{"compound": "trigonal ordered Mg0.5Zn0.5O", "space_group": "P3m1", "system": "+2% biaxial strain in the (0001) plane, other dimensions held", "method": "DFT (PBEsol)", "strain energy per atom [meV atom⁻¹]": 7.649, "mean in-plane stress σ∥ (positive = tensile) [GPa]": 5.745}